HSE03 predicts that PtAu5Cu6 in Immm has a calculated band-gap energy of 0.00 eV. DFT (r2SCAN) gives Hf8Si in No. 139 an average volume per atom of 20.9 Å^3/atom.